{"compound": "amorphous Si3N4 with 4.3 NH2 and 4.3 NH per nm²", "system": "bis(2,4-dimethylpentadienyl)ruthenium adsorbed on a full inhibitor layer of acetic acid (bound by AcOH + NH2* → C2H3O2* + NH3; 4.3 per nm²), 1.16 nm² cell", "method": "transition-state theory on HSE06-D3(BJ)//r2SCAN+rVV10", "remark": "not checked against measurements; one patch of a glass that a learned potential made; the slab has a lower form; with estimated vibrations", "Arrhenius activation energy of molecular desorption (250 °C) [eV]": 0.66, "log10 of the rate constant of molecular desorption in s⁻¹ (150 °C)": 11.1, "log10 of the rate constant of molecular desorption in s⁻¹ (250 °C)": 12.6}
{"compound": "Ru2Si", "space_group": "Pnma, No. 62", "system": "stoichiometric crystal", "method": "PBEsol + transition-state theory with r2SCAN vibrations", "remark": "the same calculation in r2SCAN missed its lab check on diffusion in compounds; a lower path may exist", "Arrhenius activation energy at 300 °C of the net-transport (not tracer) diffusivity of whole formula units (along a) [eV]": 4.10, "log10 of the net-transport (not tracer) diffusivity of whole formula units in cm²/s at 100 °C (along a)": -54.4, "log10 of the net-transport (not tracer) diffusivity of whole formula units in cm²/s at 300 °C (along a)": -35.0, "log10 of the net-transport (not tracer) diffusivity of whole formula units in cm²/s at 400 °C (along a)": -29.7}
{"compound": "monoclinic gallium(III) oxide", "system": "V_Ga–F_O pair, charge +1, spin 3/2, on the Ga site with 4 O at a mean 1.84 Å and the O site with 3 Ga at a mean 1.91 Å, about Cs symmetry, nucleus: Ga with 6 O at 1.91 to 2.06 Å, 3.42 Å from the atom with the most spin, mean of 2 alike", "method": "r2SCAN on HSE06 geometries", "remark": "the ground state is unsure; the isotropic part lacks core polarization; in a test radical the isotropic part was over 25% off the all-electron value", "isotropic ⁶⁹Ga hyperfine coupling a [MHz]": -33.5, "axial ⁶⁹Ga hyperfine coupling b (A∥ = a + 2b) [MHz]": 0.40}
{"compound": "the reaction N2H4* + Cl* → NH2NH* + HCl* on Rh(111) precovered with 4.0 Cl per nm²", "system": "1.01 nm² cell", "method": "rev-vdW-DF2", "remark": "not checked against measurements; an adsorbed state may be short-lived", "reaction energy (each species adsorbed separately) [eV]": 1.05}